Computed values

| crystal | case | theory | result |
|---|---|---|---|
| GaN in the flat-layer P6_3/mmc-type hexagonal structure (planarity imposed), 8.33% of cation sites occupied by B | stress-free, Ga₄₄B₄N₄₈ SQS supercell, one configuration | r2SCAN+rVV10 | mean net Bader charge of Ga 1.69 e; mean net Bader charge of B 2.27 e; mean net Bader charge of N -1.74 e |
| GaN in the flat-layer P6_3/mmc-type hexagonal structure (planarity imposed), 8.33% of cation sites occupied by Y | Ga₄₄Y₄N₄₈ SQS supercell, one configuration, coherent with wurtzite (0001) at +1% biaxial strain | r2SCAN+rVV10 | mean net Bader charge of Ga 1.69 e; mean net Bader charge of Y 2.00 e; mean net Bader charge of N -1.71 e |
| antipolar orthorhombic (Pbca) ZrO₂ co-doped with 3.12 cat.% Ga and 3.12 cat.% Ta | stress-free, Zr₃₀GaTaO₆₄ SQS supercell, one configuration | r2SCAN+rVV10 | mean net Bader charge of Ga 2.02 e; mean net Bader charge of Zr 2.69 e; mean net Bader charge of Ta 3.04 e; mean net Bader charge of O -1.34 e |
| wz-GaN with a cation-site Sc concentration of 25% | stress-free, Ga₃₆Sc₁₂N₄₈ SQS supercell, one configuration | r2SCAN+rVV10 | mean net Bader charge of Ga 1.65 e; mean net Bader charge of Sc 1.89 e; mean net Bader charge of N -1.71 e |
| (Mg, Si)-codoped GaN in the rocksalt structure (8.33% and 8.33% of cation sites, respectively) | stress-free, Ga₄₀Mg₄Si₄N₄₈ SQS supercell, one configuration | r2SCAN+rVV10 | mean net Bader charge of Ga 1.76 e; mean net Bader charge of Si 3.10 e; mean net Bader charge of Mg 1.72 e; mean net Bader charge of N -1.87 e |
| monoclinic (P21/c) ZrO2 with Ga on 12.5% of the cation sites and compensating vacancies on 3.12% of the O sites | clamped to the polar phase's (111) plane at +2% biaxial strain, in its own lowest orientation, one quasi-random Zr28Ga4O62 cell | r2SCAN+rVV10 | mean net Bader charge of Ga 1.99 e; mean net Bader charge of Zr 2.67 e; mean net Bader charge of O -1.34 e |
| halite-type Ga₀.₇₅Sc₀.₂₅N with gadolinium replacing 16.7% of the host cations | stress-free, Ga₂₈Sc₁₂Gd₈N₄₈ SQS supercell, one configuration | r2SCAN+rVV10 | mean net Bader charge of Ga 1.63 e; mean net Bader charge of Sc 1.92 e; mean net Bader charge of Gd 1.91 e; mean net Bader charge of N -1.75 e |
| rock salt GaN with Ca on 16.7% of the cation sites and Ta on 8.33% of the cation sites | stress-free, one quasi-random Ga36Ca8Ta4N48 cell | r2SCAN+rVV10 | mean net Bader charge of Ga 1.65 e; mean net Bader charge of Ta 2.62 e; mean net Bader charge of Ca 1.46 e; mean net Bader charge of N -1.70 e |
| zb-GaN with 18.8% of the cations replaced by Be and 6.25% of the N sites left vacant for charge compensation | stress-free, Ga₃₉Be₉N₄₅ SQS supercell, one configuration | r2SCAN+rVV10 | mean net Bader charge of Ga 1.62 e; mean net Bader charge of Be 1.72 e; mean net Bader charge of N -1.75 e |
| layered hexagonal (held flat) GaN with Sc on 50% of the cation sites | clamped to the wurtzite phase's (0001) plane at -3% biaxial strain, one quasi-random Ga24Sc24N48 cell | r2SCAN+rVV10 | mean net Bader charge of Ga 1.66 e; mean net Bader charge of Sc 1.86 e; mean net Bader charge of N -1.76 e |
| wz-GaN with a cation-site In concentration of 16.7% | (0001) growth plane, -1% biaxial strain, disorder represented by a single quasi-random Ga₄₀In₈N₄₈ supercell | r2SCAN+rVV10 | mean net Bader charge of Ga 1.66 e; mean net Bader charge of In 1.57 e; mean net Bader charge of N -1.65 e |
| wurtzite GaN with titanium substituted on 18.8% of cation sites and a compensating cation-vacancy concentration of 6.25% of cation sites | stress-free, Ga₃₆Ti₉N₄₈ SQS supercell, one configuration | r2SCAN+rVV10 | mean net Bader charge of Ga 1.67 e; mean net Bader charge of Ti 2.03 e; mean net Bader charge of N -1.64 e |